ZrTi2S2Se4 (P3m1); rVV10; ΔEf -1.27 eV per atom
trigonal HfPd2P2 (P-3m1); hybrid DFT (HSE06); ΔEf -0.89 eV per atom